Computed values

Task: estimate the PBEsol ΔSCF on r2SCAN geometries result for a Si atom (bonded to 2 O at 1.63 to 1.70 Å and 2 N at 1.64 to 1.76 Å; bonded to the added N; 2.1 Å into the amorphous SiO2 from the electrode's outer plane) at N on O's site (1.9 Å into the amorphous SiO2 from the electrode's outer plane) in a stack of amorphous SiO2 between TiN(001) electrodes with 1.7 more O per nm² (remark: atoms' shifts narrowly missed their lab check; one small model of the interface; the oxide's binding energies are probably too high).
Answer: Si 2p BE (vs. E_F, calibrated to one measured line) 101.95 eV

Q: What does RPBE ΔSCF on r2SCAN+rVV10 geometries give for a Ti atom (in I3Ti; bonded to 3 I, and to 3 N of the surface) of the adsorbed product of the step N-H* + TiI4 → N-TiI3* + HI on TiN(111), with a full layer of NH in the places of the next N (coverage 1.08 per nm²) (remark: not checked against measurements; an idealized termination; the product may have lower forms; less sure for a transition metal in a compound)?
A: The core-level Ti 2p3/2 binding-energy shift (relative to Ti bonded to 4 I in gaseous titanium tetraiodide, after adding the adsorbate-free surface's work function) is -5.05 eV.

Q: What does LAK on r2SCAN geometries give for an O atom (bonded to 1 In and 2 Ga; 2.67 Å from the defect) at interstitial H (charge +1; as a hydroxyl; nearest metals In at 2.3 Å, In at 2.6 Å, In at 2.7 Å, In at 2.7 Å and Ga at 3.0 Å) in a-InGaO (In:Ga = 2:1) (remark: such values missed their lab check; a learned potential made the glass)?
A: The ¹⁷O NMR quadrupolar coupling parameter C_Q is 5.26 MHz.

Task: estimate the HSE06 hybrid DFT result for a ruthenium interstitial (Ru_{i}) in WO3 (tungsten oxide) (P21/c, monoclinic) (remark: a lower state may be missing; a less sure level; this method missed its lab check on levels).
Answer: photoluminescence linewidth at room temperature for recombination of a conduction-band electron with the defect in charge state +5 0.56 eV

Task: estimate the HSE06 hybrid DFT result for Rh on In's site in bixbyite In2O3 (Ia-3) (on the In site with 6 O neighbours at a mean 2.18 Å, net spin 2 μB at charge +2 and 1 μB at charge +1) (remark: the host also self-traps holes; such energies were too low in their lab check).
Answer: vertical excitation energy from the VBM to the defect level, initial charge state +2 1.30 eV

Task: estimate the DD-PBE0 on HSE06 geometries result for a rhodium substitutional on silicon (Rh_{Si}) in β-Si3N4 (charge -1, spin 1, about C1 symmetry, nucleus: Si with 4 N at 1.66 to 1.75 Å, 3.11 Å from the atom with the most spin).
Answer: Voronoi spin population of the atom 0.015 electrons

Task: estimate the r2SCAN meta-GGA result for an O atom (bonded to 1 In and 2 Ga; 2.89 Å from the defect) at an O vacancy (charge 0; the missing O was bonded to 2 Ga; nearest metals Ga at 1.6 Å, Ga at 1.7 Å, Ga at 2.6 Å, In at 3.3 Å and In at 3.5 Å) in amorphous In-Ga oxide (In:Ga = 1:2) (remark: not checked against measurements; a learned potential made the glass; with the core hole its sign may differ).
Answer: initial-state O 1s core-level shift (CLS) from the mean O binding energy in the defect-free film -0.07 eV and initial-state O 1s core-level binding energy shift relative to the same atom in the defect-free structure -0.08 eV

Task: estimate the HSE06 hybrid DFT result for a silicon substitutional on yttrium (Si_{Y}) in cubic Y2O3 (Ia-3, cubic) (charge +2, spin 1/2, on the Y site with 6 O at a mean 2.28 Å, about C1 symmetry, nucleus: Si with 4 O at 1.68 to 1.69 Å, part of the defect, 2.97 Å from the atom with the most spin) (remark: the isotropic part lacks core polarization).
Answer: ²⁹Si A-tensor principal component of least magnitude 1.40 MHz, intermediate-magnitude principal value of the ²⁹Si hyperfine tensor 2.81 MHz and largest-magnitude principal component of A(²⁹Si) 2.96 MHz

Task: estimate the harmonic transition-state theory on RPBE//rev-vdW-DF2 result for the reaction Si3H8* → SiH3SiH2SiH2* + H* on Si-terminated NiSi2(111) precovered with 5.2 CH2CHCH2 per nm² (periodic surface cell of 1.15 square nanometres) (remark: the layer has a lower arrangement that the search missed; the surface itself rearranges; the search may have missed a lower arrangement of the layer; the barrier may be too low, as DFT didn't follow the whole path).
Answer: log10 of the reactive sticking coefficient at 300 °C, neglecting site blocking by the layer -34.1

Q: What does HSE06 hybrid DFT give for a hydrogen substitutional on selenium (H_{Se}) in ordered ZnSe0.25S0.75 (P-43m, cubic) (ordered phase of the alloy)?
A: The distance between H and its nearest neighbor Zn in the +1 charge state is 1.78 Å, the Δr(H) from the lattice site, q = +1 is 0.73 Å, the distance between H and its nearest neighbor Zn in the -1 charge state is 1.69 Å and the Δr(H) from the lattice site, q = -1 is 1.21 Å.

Task: estimate the CCSD(T)//ωB97X-D3(BJ) result for gaseous ZnEt2(OH2) (name: aquadiethylzinc) (remark: not checked against measurements; the ion is at best metastable; a dipole-bound anion wouldn't show in this basis).
Answer: adiabatic electron affinity (optimised anion fragmented but still loosely held together) -0.36 eV

Task: estimate the r2SCAN meta-GGA result for Be-doped antipolar orthorhombic Pbca HfO2 with 3.12% Be on the cation sites and 1.56% charge-compensating O vacancies on the O sites (epitaxial constraint: polar phase (001), biaxial strain +2%, orientation of lowest energy for this phase, 1 SQS, Hf31BeO63) (remark: not checked against measurements).
Answer: relative energy with respect to the ferroelectric Pca2_1 film 0.5 meV per formula unit

Q: What does TASK give for arsenic vacancy (V_As) in the vicinity of the HfO2/GaAs(110) interface (3.1 Å into the GaAs from interface 1, the upper (110) face of GaAs against HfO2, site bonded to 4 Ga) (remark: one site in one model; the defect moves or rebonds away from this site; the same calculation in HSE06 missed its lab check)?
A: The effective U for charge state 0 is -0.41 eV and the effective U for charge state -1 is 1.13 eV.

Task: estimate the DD-PBE0 on HSE06 geometries result for an oxygen–oxygen defect pair (O_{C}–O_{C}) in diamond (C) (charge +1, spin 1/2, about Cs symmetry, nucleus: O with 3 C at 1.50 to 1.53 Å, part of the defect, 2.99 Å from the atom with the most spin).
Answer: ¹⁷O isotropic hyperfine coupling constant -17.2 MHz, axial component of the ¹⁷O hyperfine tensor, (A∥ − A_iso)/2 -0.45 MHz, ¹⁷O nuclear quadrupole coupling e²Qq/h 15.6 MHz and Voronoi spin population of the atom 0.003 electrons

Task: estimate the transition-state theory on rev-vdW-DF2 with r2SCAN+rVV10's prefactor result for an adsorbed Pb monomer on clean NiSi(010) (Miller indices referred to the Pnma cell with shortest edge b) (remark: the same calculation in r2SCAN+rVV10 missed its lab check on barriers; the thin slab distorts; the surface is metastable, as it has a lower form).
Answer: adatom hop rate per path along the easy diffusion direction at 25 °C 4600 s⁻¹, adatom hop rate per path along the easy diffusion direction at 100 °C 240000 s⁻¹, adatom hop rate per path along the easy diffusion direction at 250 °C 2.1e+07 s⁻¹ and adatom hop rate per path along the easy diffusion direction at 400 °C 2.6e+08 s⁻¹

Task: estimate the HSE06 hybrid DFT result for interstitial Ni in monoclinic HfO2 (P21/c) (net spin 0 μB at charge +2 and 1 μB at charge +1) (remark: a lower electronic state was found; the host also self-traps holes; such barriers missed their lab check, and real ones can be far lower).
Answer: classical h⁺ capture barrier (CCD curve crossing, q_initial = +1) 0.37 eV and activation barrier for capture of a hole at charge +1, Marcus model 0.34 eV

Task: estimate the r2SCAN+rVV10//rev-vdW-DF2 result for the reaction Hf(N(CH3)2)4(NH2)* → Hf(N(CH3)2)4(NH)* + H* on Hf/N-terminated HfN(100) (remark: the same calculation in rev-vdW-DF2 missed its lab check).
Answer: energy barrier for the surface reaction from the adsorbed initial state 1.19 eV

Task: estimate the harmonic transition-state theory on RPBE//rev-vdW-DF2 result for the reaction Co(tmeda)(C2H5)Cl* + H* → Co(tmeda)Cl* + C2H6* on Co(0001) (tmeda: tetramethylethylenediamine) (remark: a pose with a barely broken bond is lower; the barrier may be far too high, as the path may not begin at the reactant's lowest pose; further bonds break past the saddle).
Answer: log10(k_rev/s⁻¹) at 300 °C, per site at unit coverages -10.3

Q: What does r2SCAN meta-GGA give for a Si dangling bond (backed by three Si, a model of the Pb1 centre) near the interface of structural model 3 of the Si(001)/SiO2 interface (1.0 Å into the Si from interface 1, total charge -1, reaction: Si-H → bare Si + H in a nearby bond) (remark: one path at one site in one model; the bonds that change differ from those named; the same calculation in HSE06 missed its lab check)?
A: The E_a,rev is 0.23 eV.

Q: What does r2SCAN on r2SCAN+rVV10 geometries give for intact adsorbed pyridine on bare zinc-blende ZnS(110) (θ = 0.82 nm⁻²)?
A: The adsorbate-induced vacuum level shift relative to the adsorbate-free surface is -1.15 eV.

Q: What does CCSD(T)//ωB97X-D3(BJ) give for the reaction Co(CO)2(NO)(NH3)(g) + e⁻ → Co(CO)2(NO)⁺(g) + NH3(g) + 2e⁻ (remark: not checked against measurements; some of this molecule's thresholds have a large triples correction)?
A: The thermodynamic energy threshold E_thr at 0 K is 8.83 eV.

Q: What does RPBE on rescaled rev-vdW-DF2 geometries give for inward diffusive transport of N at the mixed Al–Ru termination of RuAl(110) (most weakly bound N adatom at a coverage of 5.3 atoms/nm² (4 per cell), the rest remaining adsorbed, from its most stable surface site to its most stable subsurface site within 2.15 Å of the surface) (remark: not checked against measurements)?
A: The overall classical barrier height (ZPE excluded) is 1.41 eV.

Q: What does HSE06 hybrid DFT give for Fe on Mo's site beside O on S's site in free-standing monolayer 2H-MoS2 (remark: such values missed their lab check)?
A: The (2−/−) double acceptor level above the valence band is 2.39 eV, the (2−/−) double acceptor level below the conduction band is -0.17 eV and the vacuum-referenced (-1/-2) charge transition level is -3.99 eV.

Task: estimate the PBEsol ΔSCF on r2SCAN+rVV10 geometries result for a C atom (in C9H17N2Zr; bonded to H, 2 C and Zr; one of 5 alike) of the adsorbed product of the step O-H* + ZrCp(NMe2)3 → O-Zr(C5H5)(NMe2)2* + HNMe2 on hydroxylated β-Ga2O3(010), with 5.8 terminal OH and 5.8 bridging OH per nm² (coverage 0.73 per nm²) (remark: its lab check passed, but had no case like this; the product may have lower forms).
Answer: C 1s binding energy (referenced to the vacuum level of the adsorbate-free surface, calibrated to one measured line) 289.56 eV